Relaxed structures from a DFT study of these cases:
- a large monolayer island on the (100) surface of Pt (Fm-3m); unreconstructed
- the step along [010] on the (100) surface of Pt (Fm-3m); unreconstructed, one layer high
- the step along [011] on the (100) surface of Pt (Fm-3m); unreconstructed, one layer high

They can include metastable forms, forms that only their symmetry keeps from distorting, and reference structures, such as a clean host or a free molecule. Many lattices were held, and may come from another functional.

A slab (28 Pt atoms), relaxed in PBEsol:
28
Lattice="3.9165 0 0 0 6.1925 0 0 0 28.7" pbc="T T F"
Pt 2.937 5.918 6.195
Pt 0.979 1.498 6.716
Pt 2.937 3.324 7.143
Pt 0.979 5.136 7.761
Pt 2.937 0.959 8.54
Pt 0.979 2.825 9.11
Pt 2.937 4.667 9.671
Pt 0.979 0.311 10.314
Pt 2.937 2.189 10.955
Pt 0.979 4.051 11.571
Pt 2.937 5.897 12.178
Pt 0.979 1.558 12.802
Pt 2.937 3.41 13.421
Pt 0.979 5.267 14.043
Pt 2.937 0.926 14.657
Pt 0.979 2.782 15.279
Pt 2.937 4.635 15.898
Pt 0.979 0.295 16.522
Pt 2.937 2.142 17.129
Pt 0.979 4.004 17.745
Pt 2.937 5.882 18.386
Pt 0.979 1.526 19.029
Pt 2.937 3.367 19.59
Pt 0.979 5.233 20.16
Pt 2.937 1.056 20.939
Pt 0.979 2.869 21.557
Pt 2.937 4.694 21.984
Pt 0.979 0.275 22.505

A slab (5 Pt atoms), relaxed in PBEsol:
5
Lattice="2.7694 0 0 0 2.7694 0 0 0 19.8" pbc="T T F"
Pt 0 0 6.047
Pt 1.385 1.385 7.954
Pt 0 0 9.9
Pt 1.385 1.385 11.846
Pt 0 0 13.753

A slab (7 Pt atoms), relaxed in PBEsol:
7
Lattice="2.7694 0 0 0 2.7694 0 0 0 23.7" pbc="T T F"
Pt 0 0 6.033
Pt 1.385 1.385 7.938
Pt 0 0 9.889
Pt 1.385 1.385 11.85
Pt 0 0 13.811
Pt 1.385 1.385 15.762
Pt 0 0 17.667

A slab (8 Pt atoms), relaxed in PBEsol:
8
Lattice="2.7694 0 0 0 2.7694 0 0 0 25.7" pbc="T T F"
Pt 0 0 6.055
Pt 1.385 1.385 7.959
Pt 0 0 9.907
Pt 1.385 1.385 11.868
Pt 0 0 13.832
Pt 1.385 1.385 15.793
Pt 0 0 17.741
Pt 1.385 1.385 19.645

A slab (10 Pt atoms), relaxed in PBEsol:
10
Lattice="2.7694 0 0 0 2.7694 0 0 0 29.6" pbc="T T F"
Pt 0 0 6.049
Pt 1.385 1.385 7.953
Pt 0 0 9.901
Pt 1.385 1.385 11.857
Pt 0 0 13.819
Pt 1.385 1.385 15.781
Pt 0 0 17.743
Pt 1.385 1.385 19.699
Pt 0 0 21.647
Pt 1.385 1.385 23.551

A slab (11 Pt atoms), relaxed in PBEsol:
11
Lattice="2.7694 0 0 0 2.7694 0 0 0 31.6" pbc="T T F"
Pt 0 0 6.069
Pt 1.385 1.385 7.974
Pt 0 0 9.921
Pt 1.385 1.385 11.878
Pt 0 0 13.839
Pt 1.385 1.385 15.8
Pt 0 0 17.761
Pt 1.385 1.385 19.722
Pt 0 0 21.679
Pt 1.385 1.385 23.626
Pt 0 0 25.531

A slab (12 Pt atoms), relaxed in PBEsol:
12
Lattice="2.7694 0 0 0 2.7694 0 0 0 33.5" pbc="T T F"
Pt 0 0 6.039
Pt 1.385 1.385 7.943
Pt 0 0 9.891
Pt 1.385 1.385 11.849
Pt 0 0 13.81
Pt 1.385 1.385 15.77
Pt 0 0 17.73
Pt 1.385 1.385 19.69
Pt 0 0 21.651
Pt 1.385 1.385 23.609
Pt 0 0 25.557
Pt 1.385 1.385 27.461

A slab (13 Pt atoms), relaxed in PBEsol:
13
Lattice="2.7694 0 0 0 2.7694 0 0 0 35.5" pbc="T T F"
Pt 0 0 6.063
Pt 1.385 1.385 7.967
Pt 0 0 9.914
Pt 1.385 1.385 11.871
Pt 0 0 13.832
Pt 1.385 1.385 15.792
Pt 0 0 17.75
Pt 1.385 1.385 19.708
Pt 0 0 21.668
Pt 1.385 1.385 23.629
Pt 0 0 25.586
Pt 1.385 1.385 27.533
Pt 0 0 29.437

A slab (20 Pt atoms), relaxed in PBEsol:
20
Lattice="3.9165 0 0 0 6.1925 0 0 0 23.8" pbc="T T F"
Pt 2.937 0.977 6.232
Pt 0.979 2.742 6.744
Pt 2.937 4.565 7.172
Pt 0.979 0.179 7.787
Pt 2.937 2.196 8.574
Pt 0.979 4.06 9.139
Pt 2.937 5.9 9.698
Pt 0.979 1.54 10.345
Pt 2.937 3.415 10.982
Pt 0.979 5.273 11.6
Pt 2.937 0.92 12.2
Pt 0.979 2.778 12.818
Pt 2.937 4.653 13.455
Pt 0.979 0.292 14.102
Pt 2.937 2.133 14.661
Pt 0.979 3.997 15.226
Pt 2.937 6.014 16.013
Pt 0.979 1.627 16.628
Pt 2.937 3.451 17.056
Pt 0.979 5.216 17.568

A slab (37 Pt atoms), relaxed in PBEsol:
37
Lattice="3.9165 0 0 1.9583 8.0741 0 0 0 29.1" pbc="T T F"
Pt 1.958 6.233 6.205
Pt 3.917 8.038 6.609
Pt 3.917 1.835 7.012
Pt 1.958 3.706 7.296
Pt 3.917 5.549 7.812
Pt 1.958 7.594 8.466
Pt 1.958 1.477 8.874
Pt 3.917 3.344 9.317
Pt 1.958 5.215 9.75
Pt 3.917 7.11 10.272
Pt 3.917 0.966 10.751
Pt 1.958 2.878 11.234
Pt 3.917 4.762 11.703
Pt 1.958 6.654 12.163
Pt 1.958 0.482 12.648
Pt 3.917 2.376 13.117
Pt 1.958 4.28 13.606
Pt 3.917 6.178 14.074
Pt 0 0 14.55
Pt 1.958 1.896 15.026
Pt 3.917 3.794 15.494
Pt 1.958 5.698 15.983
Pt 3.916 7.592 16.452
Pt 3.917 1.42 16.937
Pt 1.958 3.312 17.397
Pt 3.917 5.197 17.866
Pt 1.958 7.108 18.349
Pt 1.958 0.964 18.828
Pt 3.917 2.859 19.35
Pt 1.958 4.73 19.783
Pt 3.917 6.598 20.226
Pt 3.917 0.48 20.634
Pt 1.958 2.525 21.288
Pt 3.917 4.368 21.804
Pt 1.958 6.239 22.088
Pt 1.958 0.036 22.491
Pt 3.917 1.841 22.895

A slab (27 Pt atoms), relaxed in PBEsol:
27
Lattice="3.9165 0 0 1.9583 8.0741 0 0 0 24.3" pbc="T T F"
Pt 1.958 7.66 6.172
Pt 1.958 1.386 6.58
Pt 3.917 3.254 6.995
Pt 1.958 5.128 7.279
Pt 3.917 6.97 7.781
Pt 3.917 0.934 8.438
Pt 1.958 2.894 8.851
Pt 3.916 4.767 9.293
Pt 1.958 6.639 9.729
Pt 1.958 0.454 10.251
Pt 3.917 2.382 10.719
Pt 1.958 4.298 11.215
Pt 3.917 6.178 11.679
Pt 0 0 12.15
Pt 1.958 1.896 12.621
Pt 3.917 3.776 13.085
Pt 1.958 5.692 13.581
Pt 3.916 7.62 14.049
Pt 3.917 1.435 14.571
Pt 1.958 3.308 15.007
Pt 3.917 5.18 15.449
Pt 1.958 7.14 15.862
Pt 1.958 1.104 16.519
Pt 3.917 2.946 17.021
Pt 1.958 4.82 17.305
Pt 3.917 6.688 17.72
Pt 3.917 0.414 18.128

A slab (46 Pt atoms), relaxed in PBEsol:
46
Lattice="3.9165 0 0 0 9.9852 0 0 0 29.3" pbc="T T F"
Pt 0.979 6.807 6.211
Pt 2.937 8.631 6.536
Pt 0.979 0.527 6.87
Pt 2.937 2.464 7.185
Pt 0.979 4.331 7.393
Pt 2.937 6.192 7.845
Pt 0.979 8.254 8.413
Pt 2.937 0.23 8.748
Pt 0.979 2.164 9.066
Pt 2.937 4.046 9.432
Pt 0.979 5.937 9.797
Pt 2.937 7.858 10.242
Pt 0.979 9.814 10.629
Pt 2.937 1.768 11.001
Pt 0.979 3.674 11.377
Pt 2.937 5.57 11.754
Pt 0.979 7.488 12.149
Pt 2.937 9.425 12.538
Pt 0.979 1.358 12.915
Pt 2.937 3.273 13.304
Pt 0.979 5.188 13.689
Pt 2.937 7.103 14.068
Pt 0.979 9.022 14.456
Pt 2.937 0.963 14.844
Pt 0.979 2.883 15.232
Pt 2.937 4.797 15.611
Pt 0.979 6.712 15.996
Pt 2.937 8.627 16.385
Pt 0.979 0.56 16.762
Pt 2.937 2.497 17.151
Pt 0.979 4.415 17.546
Pt 2.937 6.312 17.923
Pt 0.979 8.217 18.299
Pt 2.937 0.172 18.671
Pt 0.979 2.127 19.058
Pt 2.937 4.048 19.503
Pt 0.979 5.94 19.868
Pt 2.937 7.821 20.234
Pt 0.979 9.755 20.552
Pt 2.937 1.731 20.887
Pt 0.979 3.793 21.455
Pt 2.937 5.654 21.907
Pt 0.979 7.522 22.115
Pt 2.937 9.459 22.43
Pt 0.979 1.354 22.764
Pt 2.937 3.178 23.089

A slab (33 Pt atoms), relaxed in PBEsol:
33
Lattice="3.9165 0 0 0 9.9852 0 0 0 24.3" pbc="T T F"
Pt 0 9.301 6.207
Pt 1.958 1.133 6.527
Pt 0 3.017 6.874
Pt 1.958 4.958 7.198
Pt 0 6.827 7.404
Pt 1.958 8.676 7.84
Pt 0 0.756 8.405
Pt 1.958 2.717 8.742
Pt 0 4.659 9.073
Pt 1.958 6.54 9.446
Pt 0 8.432 9.802
Pt 1.958 0.36 10.238
Pt 0 2.313 10.614
Pt 1.958 4.253 10.999
Pt 0 6.164 11.392
Pt 1.958 8.061 11.764
Pt 0 0 12.15
Pt 1.958 1.925 12.536
Pt 0 3.821 12.908
Pt 1.958 5.732 13.301
Pt 0 7.672 13.686
Pt 1.958 9.625 14.062
Pt 0 1.553 14.498
Pt 1.958 3.445 14.854
Pt 0 5.326 15.227
Pt 1.958 7.268 15.558
Pt 0 9.229 15.895
Pt 1.958 1.309 16.46
Pt 0 3.158 16.896
Pt 1.958 5.027 17.102
Pt 0 6.968 17.426
Pt 1.958 8.853 17.773
Pt 0 0.684 18.093

A slab (64 Pt atoms), relaxed in PBEsol:
64
Lattice="3.9165 0 0 0 13.8469 0 0 0 29.4" pbc="T T F"
Pt 2.937 8.283 6.168
Pt 0.979 10.12 6.409
Pt 2.937 12.023 6.664
Pt 0.979 0.124 6.897
Pt 2.937 2.057 7.131
Pt 0.979 3.986 7.358
Pt 2.937 5.866 7.486
Pt 0.979 7.745 7.832
Pt 2.937 9.829 8.301
Pt 0.979 11.796 8.547
Pt 2.937 13.734 8.791
Pt 0.979 1.83 9.03
Pt 2.937 3.785 9.256
Pt 0.979 5.682 9.528
Pt 2.937 7.585 9.798
Pt 0.979 9.522 10.145
Pt 2.937 11.5 10.438
Pt 0.979 13.474 10.715
Pt 2.937 1.575 10.962
Pt 0.979 3.496 11.215
Pt 2.937 5.41 11.492
Pt 0.979 7.325 11.772
Pt 2.937 9.263 12.058
Pt 0.979 11.22 12.35
Pt 2.937 13.169 12.626
Pt 0.979 1.274 12.905
Pt 2.937 3.207 13.176
Pt 0.979 5.132 13.448
Pt 2.937 7.061 13.727
Pt 0.979 8.994 13.998
Pt 2.937 10.93 14.28
Pt 0.979 12.876 14.56
Pt 2.937 0.971 14.84
Pt 0.979 2.917 15.12
Pt 2.937 4.853 15.402
Pt 0.979 6.786 15.673
Pt 2.937 8.715 15.952
Pt 0.979 10.64 16.224
Pt 2.937 12.573 16.495
Pt 0.979 0.678 16.774
Pt 2.937 2.627 17.05
Pt 0.979 4.584 17.342
Pt 2.937 6.522 17.628
Pt 0.979 8.437 17.908
Pt 2.937 10.351 18.185
Pt 0.979 12.272 18.438
Pt 2.937 0.373 18.685
Pt 0.979 2.347 18.962
Pt 2.937 4.325 19.255
Pt 0.979 6.262 19.602
Pt 2.937 8.165 19.872
Pt 0.979 10.062 20.144
Pt 2.937 12.017 20.37
Pt 0.979 0.113 20.609
Pt 2.937 2.051 20.853
Pt 0.979 4.018 21.099
Pt 2.937 6.102 21.568
Pt 0.979 7.981 21.914
Pt 2.937 9.861 22.042
Pt 0.979 11.79 22.269
Pt 2.937 13.723 22.503
Pt 0.979 1.824 22.736
Pt 2.937 3.727 22.991
Pt 0.979 5.564 23.232

A slab (46 Pt atoms), relaxed in PBEsol:
46
Lattice="3.9165 0 0 0 13.8469 0 0 0 24.5" pbc="T T F"
Pt 0.979 11.88 6.209
Pt 2.937 13.718 6.441
Pt 0.979 1.774 6.696
Pt 2.937 3.722 6.938
Pt 0.979 5.659 7.176
Pt 2.937 7.585 7.41
Pt 0.979 9.469 7.542
Pt 2.937 11.349 7.877
Pt 0.979 13.43 8.336
Pt 2.937 1.545 8.579
Pt 0.979 3.484 8.827
Pt 2.937 5.425 9.077
Pt 0.979 7.381 9.308
Pt 2.937 9.284 9.58
Pt 0.979 11.189 9.847
Pt 2.937 13.129 10.185
Pt 0.979 1.254 10.478
Pt 2.937 3.219 10.752
Pt 0.979 5.16 11.013
Pt 2.937 7.078 11.264
Pt 0.979 8.995 11.54
Pt 2.937 10.925 11.821
Pt 0.979 12.865 12.099
Pt 2.937 0.982 12.401
Pt 0.979 2.922 12.679
Pt 2.937 4.852 12.96
Pt 0.979 6.769 13.236
Pt 2.937 8.687 13.487
Pt 0.979 10.628 13.748
Pt 2.937 12.592 14.022
Pt 0.979 0.718 14.315
Pt 2.937 2.658 14.653
Pt 0.979 4.563 14.92
Pt 2.937 6.466 15.192
Pt 0.979 8.422 15.423
Pt 2.937 10.363 15.673
Pt 0.979 12.302 15.921
Pt 2.937 0.417 16.164
Pt 0.979 2.498 16.623
Pt 2.937 4.378 16.958
Pt 0.979 6.262 17.09
Pt 2.937 8.188 17.324
Pt 0.979 10.125 17.562
Pt 2.937 12.073 17.804
Pt 0.979 0.129 18.059
Pt 2.937 1.967 18.291

A slab (14 Pt atoms), relaxed in PBEsol:
14
Lattice="2.7694 0 0 1.3847 4.5925 0 0 0 27.4" pbc="T T F"
Pt 2.769 1.968 6.193
Pt 2.769 4.477 7.087
Pt 1.385 2.519 8.433
Pt 2.769 0.439 9.553
Pt 2.769 2.948 10.759
Pt 1.385 0.847 11.93
Pt 1.385 3.343 13.112
Pt 2.769 1.249 14.288
Pt 2.769 3.746 15.47
Pt 1.385 1.645 16.641
Pt 1.385 4.153 17.847
Pt 2.769 2.074 18.967
Pt 1.385 0.116 20.313
Pt 1.385 2.624 21.207

A slab (10 Pt atoms), relaxed in PBEsol:
10
Lattice="2.7694 0 0 1.3847 4.5925 0 0 0 22.6" pbc="T T F"
Pt 1.385 2.37 6.165
Pt 2.769 0.285 7.045
Pt 2.769 2.923 8.399
Pt 1.385 0.842 9.518
Pt 1.385 3.347 10.717
Pt 2.769 1.246 11.883
Pt 2.769 3.751 13.082
Pt 1.385 1.67 14.201
Pt 1.385 4.308 15.555
Pt 2.769 2.222 16.435

A slab (23 Pt atoms), relaxed in PBEsol:
23
Lattice="2.7694 0 0 1.3847 7.1951 0 0 0 28.6" pbc="T T F"
Pt 1.385 6.674 6.2
Pt 2.769 2.069 6.811
Pt 2.769 4.692 7.333
Pt 1.385 0.267 8.361
Pt 1.385 3.001 8.986
Pt 1.385 5.606 9.759
Pt 2.769 1.109 10.541
Pt 2.769 3.768 11.264
Pt 2.769 6.418 12.05
Pt 1.385 1.887 12.784
Pt 1.385 4.532 13.542
Pt 0 0 14.3
Pt 2.769 2.663 15.058
Pt 2.769 5.308 15.816
Pt 1.385 0.777 16.55
Pt 1.385 3.427 17.336
Pt 1.385 6.086 18.059
Pt 2.769 1.589 18.841
Pt 2.769 4.194 19.614
Pt 2.769 6.928 20.239
Pt 1.385 2.503 21.267
Pt 1.385 5.126 21.789
Pt 2.769 0.521 22.4

A slab (17 Pt atoms), relaxed in PBEsol:
17
Lattice="2.7694 0 0 1.3847 7.1951 0 0 0 24.1" pbc="T T F"
Pt 1.385 0.246 6.221
Pt 1.385 2.842 6.828
Pt 1.385 5.461 7.366
Pt 2.769 1.045 8.377
Pt 2.769 3.769 9.012
Pt 2.769 6.377 9.77
Pt 1.385 1.886 10.56
Pt 1.385 4.539 11.288
Pt 0 0 12.05
Pt 2.769 2.656 12.812
Pt 2.769 5.309 13.54
Pt 1.385 0.818 14.33
Pt 1.385 3.426 15.088
Pt 1.385 6.15 15.723
Pt 2.769 1.734 16.734
Pt 2.769 4.353 17.272
Pt 2.769 6.949 17.879

A slab (32 Pt atoms), relaxed in PBEsol:
32
Lattice="2.7694 0 0 1.3847 9.8887 0 0 0 29" pbc="T T F"
Pt 1.385 7.374 6.203
Pt 2.769 0.138 6.696
Pt 2.769 2.8 7.104
Pt 2.769 5.463 7.457
Pt 2.769 8.293 8.306
Pt 1.385 1.172 8.804
Pt 1.385 3.902 9.223
Pt 1.385 6.538 9.815
Pt 1.385 9.301 10.425
Pt 2.769 2.168 10.939
Pt 2.769 4.852 11.466
Pt 2.769 7.553 12.035
Pt 1.385 0.396 12.587
Pt 1.385 3.112 13.125
Pt 1.385 5.816 13.677
Pt 1.385 8.528 14.226
Pt 2.769 1.361 14.774
Pt 2.769 4.073 15.323
Pt 2.769 6.777 15.875
Pt 2.769 9.493 16.413
Pt 1.385 2.336 16.965
Pt 1.385 5.037 17.534
Pt 1.385 7.72 18.061
Pt 2.769 0.587 18.575
Pt 2.769 3.351 19.185
Pt 2.769 5.987 19.777
Pt 2.769 8.717 20.196
Pt 1.385 1.596 20.694
Pt 1.385 4.426 21.543
Pt 1.385 7.089 21.896
Pt 1.385 9.75 22.304
Pt 2.769 2.514 22.797

A slab (23 Pt atoms), relaxed in PBEsol:
23
Lattice="2.7694 0 0 1.3847 9.8887 0 0 0 24.1" pbc="T T F"
Pt 2.769 9.703 6.224
Pt 1.385 2.469 6.708
Pt 1.385 5.131 7.115
Pt 1.385 7.793 7.476
Pt 2.769 0.743 8.321
Pt 2.769 3.506 8.817
Pt 2.769 6.231 9.239
Pt 2.769 8.874 9.829
Pt 1.385 1.748 10.442
Pt 1.385 4.49 10.959
Pt 1.385 7.175 11.477
Pt 0 0 12.05
Pt 2.769 2.714 12.623
Pt 2.769 5.399 13.141
Pt 2.769 8.141 13.658
Pt 1.385 1.015 14.271
Pt 1.385 3.657 14.861
Pt 1.385 6.383 15.283
Pt 1.385 9.146 15.779
Pt 2.769 2.095 16.624
Pt 2.769 4.757 16.985
Pt 2.769 7.419 17.392
Pt 1.385 0.186 17.876

A slab (51 Pt atoms), relaxed in PBEsol:
51
Lattice="2.7694 0 0 1.3847 15.357 0 0 0 29.7" pbc="T T F"
Pt 1.385 8.177 6.23
Pt 1.385 10.868 6.524
Pt 1.385 13.6 6.822
Pt 2.769 0.984 7.143
Pt 2.769 3.671 7.424
Pt 2.769 6.346 7.598
Pt 2.769 9.231 8.254
Pt 2.769 12.01 8.563
Pt 2.769 14.752 8.875
Pt 1.385 2.141 9.207
Pt 1.385 4.901 9.467
Pt 1.385 7.58 9.882
Pt 1.385 10.366 10.305
Pt 1.385 13.139 10.643
Pt 2.769 0.537 10.971
Pt 2.769 3.289 11.29
Pt 2.769 6 11.635
Pt 2.769 8.732 12.033
Pt 2.769 11.496 12.395
Pt 2.769 14.256 12.737
Pt 1.385 1.645 13.079
Pt 1.385 4.383 13.419
Pt 1.385 7.116 13.783
Pt 1.385 9.864 14.152
Pt 1.385 12.612 14.505
Pt 0 0 14.85
Pt 2.769 2.745 15.195
Pt 2.769 5.493 15.548
Pt 2.769 8.241 15.917
Pt 2.769 10.974 16.281
Pt 2.769 13.712 16.621
Pt 1.385 1.101 16.963
Pt 1.385 3.861 17.305
Pt 1.385 6.625 17.667
Pt 1.385 9.357 18.065
Pt 1.385 12.068 18.41
Pt 1.385 14.82 18.729
Pt 2.769 2.218 19.057
Pt 2.769 4.991 19.395
Pt 2.769 7.777 19.818
Pt 2.769 10.456 20.233
Pt 2.769 13.216 20.493
Pt 1.385 0.605 20.825
Pt 1.385 3.347 21.137
Pt 1.385 6.126 21.446
Pt 1.385 9.011 22.102
Pt 1.385 11.686 22.276
Pt 1.385 14.373 22.557
Pt 2.769 1.757 22.878
Pt 2.769 4.489 23.176
Pt 2.769 7.18 23.47

A slab (37 Pt atoms), relaxed in PBEsol:
37
Lattice="2.7694 0 0 1.3847 15.357 0 0 0 24.7" pbc="T T F"
Pt 2.769 12.045 6.198
Pt 2.769 14.741 6.51
Pt 1.385 2.115 6.803
Pt 1.385 4.848 7.126
Pt 1.385 7.53 7.384
Pt 1.385 10.197 7.544
Pt 1.385 13.098 8.22
Pt 2.769 0.532 8.548
Pt 2.769 3.275 8.863
Pt 2.769 6.013 9.188
Pt 2.769 8.757 9.428
Pt 2.769 11.432 9.829
Pt 2.769 14.229 10.268
Pt 1.385 1.663 10.628
Pt 1.385 4.418 10.97
Pt 1.385 7.143 11.282
Pt 1.385 9.837 11.592
Pt 1.385 12.569 11.977
Pt 0 0 12.35
Pt 2.769 2.788 12.723
Pt 2.769 5.52 13.108
Pt 2.769 8.214 13.418
Pt 2.769 10.939 13.73
Pt 2.769 13.694 14.072
Pt 1.385 1.128 14.432
Pt 1.385 3.925 14.871
Pt 1.385 6.6 15.272
Pt 1.385 9.344 15.512
Pt 1.385 12.082 15.837
Pt 1.385 14.825 16.152
Pt 2.769 2.259 16.48
Pt 2.769 5.16 17.156
Pt 2.769 7.827 17.316
Pt 2.769 10.509 17.574
Pt 2.769 13.242 17.897
Pt 1.385 0.616 18.19
Pt 1.385 3.312 18.502
